Computed values

Hf₃TiCN₂ [I4mm] / r2SCAN+rVV10 / calculated E_gap: 0.00 eV
RhAl3S6 [R-3], -0.8% uniaxial strain along [0001] / DD-RSH-CAM / calculated E_gap: 1.97 eV
SiSSe [C2/m], -4.5% (001) biaxial strain / DD-r2SCANH / calculated E_gap: 4.10 eV
NbCr₂C₂ [R3̄m], +1.5% uniaxial deformation along [11̄00] / AM05 / calculated E_gap: 0.00 eV
Mg2Hg5S7 [R3m], +1.5% shear strain between [0001] and [1-100] / DFT (LDA) / calculated E_gap: 0.00 eV
Ta₂AgCl₁₂ [P1̄] / HSE06+D3(BJ) / calculated E_gap: 0.00 eV
HfPtS₄ [P3̄m1], +1% (0001) biaxial strain / rVV10 / calculated E_gap: 0.63 eV
Nb₂InB₂ [Cmmm] / DFT (r2SCAN) / calculated E_gap: 0.00 eV